DFT-LDA gives the magnesium lanthanum gold phosphide MgLaAuP₂ (space group P3m1, trigonal) a directional harmonic mean hole mass ⟨1/mh*⟩⁻¹ of 0.293 m_0, a G_VRH of 43.32 GPa, a modulus of elasticity (Hill average) of 112.1 GPa, a C11 of 168.8 GPa and a C12 of 55.65 GPa.
optPBE-vdW gives hcp Cd (space group P63/mmc) (remark: without LO-TO splitting) a highest-frequency Γ mode without LO–TO splitting of 90 cm⁻¹.
GGA-PBEsol predicts that wurtzite magnesium selenide (space group P6₃mc, hexagonal) (under uniaxial strain of -0.75% in the [11-20] direction) has an atomic volume of 26 Å³/atom.
r2SCAN meta-GGA predicts that the Zr-Pt-Ag compound ZrPtAg (space group I4mm, tetragonal) (lattice fixed to that of TiPtAg) (remark: without LO-TO splitting) has a highest-frequency Γ mode without LO–TO splitting of 240 cm⁻¹.
M08-HX gives Hg₃K₃Rb₃Te₂Se (space group Imm2, orthorhombic) (at 4 GPa) a calculated band-gap energy of 4.6 eV.
RS-DDH predicts that Mg3CdHg2S6 (space group C2/m) has a calculated band-gap energy of 2.8 eV.
r²SCAN+rVV10 predicts that Zn₃HgBeS₃Te₂ (space group Cm, monoclinic) has an enthalpy of formation of -0.6 eV atom⁻¹.
DD-r²SCANH predicts that the barium copper sulfide BaCu₂S₂ (space group I4₁/amd, tetragonal) has a calculated band-gap energy of 3.1 eV. As measured, BaCu2S2 (phase not stated) has a band gap of 2.3 eV.